{"compound": "Ir(111)/Sb(0001) junction", "method": "r2SCAN+rVV10", "W_sep [J/m2]": 2.25, "d_min (film–substrate) [angstrom]": 2.54, "ΔΦ (Ir relative to Sb) [eV]": 1.27}
{"compound": "PtSi/Si(111) Schottky contact, with segregated Mo", "method": "r2SCAN with HSE06 band edges", "remark": "this method failed its lab check", "Ec − EF at the interface [eV]": 0.67, "EF − Ev at the interface [eV]": 0.45}
{"compound": "GdSi on Si(110), with segregated H", "method": "r2SCAN with HSE06 band edges", "remark": "this method failed its lab check; 4f levels left out", "Ec − EF at the interface [eV]": 0.48, "EF − Ev at the interface [eV]": 0.64}
{"compound": "HfS₂/ZrS₃ heterobilayer", "method": "r2SCAN+rVV10 with HSE06 band edges", "CBO (HfS₂ − ZrS₃) [eV]": -0.214}
{"compound": "PtSeS/WSeS heterobilayer", "method": "r2SCAN+rVV10", "interlayer adhesion energy [meV Å⁻²]": 16.15, "separation between the two sheets [angstrom]": 3.337, "interface dipole (ID) [eV]": 0.069}
{"compound": "AlP(110) on top of ZnGeN₂(010)", "method": "r2SCAN+rVV10 with HSE06 band edges", "VBO (AlP − ZnGeN₂) [eV]": 0.99, "CBO (AlP − ZnGeN₂) [eV]": -0.01}
{"compound": "Cr₃Si/Si(100) Schottky contact, with segregated Li", "method": "r2SCAN with HSE06 band edges", "remark": "this method failed its lab check", "Ec − EF at the interface [eV]": 0.48, "EF − Ev at the interface [eV]": 0.63}
{"compound": "In0.1875Al0.8125N/Al0.3125Ga0.6875N on GaN(0001)", "method": "HSE06 + SOC", "CBO (Al₀.₃₁₂₅Ga₀.₆₈₇₅N − In₀.₁₈₇₅Al₀.₈₁₂₅N) [eV]": 0.038, "theoretical band gap Eg of Al₀.₃₁₂₅Ga₀.₆₈₇₅N [eV]": 3.795}